Computed values

cubic ordered Mg0.75Cd0.25Te in P-43m, no. 215, Pd-for-Mg substitution, alloy with an ordered atomic arrangement by DD-RSH-CAM → spectral width of the emission at T = 300 K (e⁻ capture, initial q = 0) 0.28 eV
H*-assisted removal of one ligand from Pt(acac)2* as Hacac* to leave Pt(acac)* on Pt(111), Hacac: acetylacetone (enol), acac: acetylacetonate by rev-vdW-DF2 (remark: this method puts whole depositions too far uphill) → energy of reaction with all species adsorbed separately 0.18 eV
Ir(111) (clean), band of the C-H stretch of CH3 bonded to N (the lower in wavenumber of 2 such; 3 modes per cell) at the reacting site after the step Ti(NMe2)4 → Ti(NMe2)3* + NMe2*, 1.0 nm² supercell by rev-vdW-DF2 (remark: the product may have lower forms) → mean internuclear distance r of the bonds taking part in the stretch 1.112 Å
MFM capacitor at 0 V (ferroelectric: Pca21 Hf0.5Zr0.5O2 (111), both electrodes: Ir (111)), 6 cation planes thick, ordered alloy, fcc Ir strained to fit the film, abrupt single-domain model, polarization counted from cubic fluorite, with 1 O added for each outermost cation at its top interface, polarized away from the top interface by PBEsol with a finer k-mesh on r²SCAN+rVV10 geometries (remark: the same calculation in HSE06 missed its lab check) → n-type Schottky barrier with polarisation pointing away from the interface 2.82 eV, electron barrier Φe at the interface with positive bound polarization charge 2.03 eV, hole injection barrier at the electrode from which the polarization points away 1.13 eV, hole injection barrier at the electrode to which the polarization points 1.91 eV
Ga vacancy with added H near the interface of Al2O3 on GaN(0001), 0.8 Å inside GaN from interface 1, Al2O3/GaN on the (0001) Ga face by TASK (remark: one site in one model; includes a wider rearrangement of the stack; the same calculation in HSE06 missed its lab check) → Fermi level position above the GaN VBM where the stable charge state changes between +4 and +3 0.39 eV, Fermi level position above the GaN VBM where the stable charge state changes between +3 and +2 0.79 eV, Fermi level position above the GaN VBM where the stable charge state changes between +2 and -1 0.84 eV
wurtzite AlN, native N interstitial neighboring a Ga-for-Al substitution, charge -3, atom: N with 5 Al at 1.77 to 2.03 Å, part of the defect by r²SCAN ΔSCF (remark: such values missed their lab check) → change in nitrogen 1s binding energy from its perfect-crystal value -3.76 eV, initial-state N 1s binding-energy shift with respect to the pristine crystal -3.64 eV, ΔEB(N 1s) due to final-state effects (vs. the pristine host) -0.12 eV
β-Si3N4 in P63/m, no. 176, B-for-Si substitution neighboring an Al-for-Si substitution, lowest-energy configuration for each charge state by DD-r²SCAN (remark: its two charges lie on unlike sites or axes; not checked against measurements) → acceptor level (0/-) above Ev 1.32 eV, linear pressure coefficient of ε(0/-1) − E_VBM -10 meV/GPa, pressure derivative of the (0/-1) level depth below the conduction-band minimum 24 meV/GPa
the reaction 15 NiSi2(s) + Ni(EtCp)2(g) → 16 NiSi(s) + 14 SiC(s) + 9 H2(g) by RPBE//rev-vdW-DF2 (remark: this method missed its lab check, putting depositions too far uphill) → electronic energy change of the reaction, ΔE -4.65 eV, ΔG at 200 °C with each gas at 1 bar -9.86 eV, ΔG at 300 °C with each gas at 1 bar -10.52 eV, ΔG at 400 °C with each gas at 1 bar -11.21 eV
Si_W+V_Se defect complex in free-standing 2H-WSe2 single layer by rev-vdW-DF2 → thermodynamically stable charge state with the Fermi level at mid-gap 0.00 e
ordinary Si–O bond in the vicinity of the interface of amorphous Y2O3 on amorphous SiO2, 0.7 Å into the amorphous SiO2 from interface 1, total charge 0, reaction: among the atoms of Si-O + a free H atom, a step that breaks Y-O, Y-O and Si-O and forms Y-O, Y-O, Y-O and O-H by LC-ωPBE (remark: one path at one site in one model; a more direct path may be much lower; an end point may not be fully relaxed; may include a change elsewhere in the stack; not checked against measurements) → forward reaction barrier 1.47 eV, barrier height for the reverse reaction 2.01 eV
ordered Hf0.5Zr0.5O2 in Pc, no. 7, N-for-O substitution neighboring an Al-for-Zr substitution, polar orthorhombic phase, Hf and Zr in alternate (001) planes, charge +3, spin 1/2, on the O site with 1 Hf and 2 Zr at a mean 2.11 Å, about C1 symmetry, nucleus: Al with 4 O at 1.79 to 1.90 Å, 1 N at 1.94 Å, 1 Hf at 2.92 Å and 1 Zr at 2.92 Å, part of the defect, 1.94 Å from the atom with the most spin by HSE06 (remark: the isotropic part lacks core polarization) → ²⁷Al Fermi contact coupling A_iso 31.5 MHz, ²⁷Al anisotropic hyperfine constant b (A∥ = a + 2b) 5.23 MHz
amorphous In-Ga-Zn oxide (In:Ga:Zn = 2:1:1), O atom (bonded to 2 In, 1 Ga and 1 Zn; 2.80 Å from the defect) at an O vacancy holding one H (charge -1; as H on metal; the missing O was bonded to 3 In and 1 Zn; nearest metals Zn at 1.7 Å, In at 1.9 Å, In at 2.0 Å, In at 2.4 Å and Ga at 3.7 Å) by r2SCAN (remark: such values missed their lab check; a learned potential made the glass; it may ionize in a larger cell; metals trap two of the electrons, and in HSE06 such forms are almost never as stable as charge +1) → ¹⁷O NMR quadrupolar coupling parameter C_Q 1.10 MHz, quadrupolar asymmetry parameter ηQ 0.84